{"compound": "Ag2GeTe2S", "space_group": "#36", "method": "HSE06 + spin-orbit coupling", "Sa (undoped, 600 K) [μV/K]": -153, "Sa (undoped, 900 K) [μV/K]": -15, "intrinsic b-axis thermopower at 600 K [μV/K]": -393, "intrinsic b-axis thermopower at 900 K [μV/K]": -200, "undoped thermopower at 600 K with ∇T along c [μV/K]": -459, "undoped thermopower at 900 K with ∇T along c [μV/K]": -274}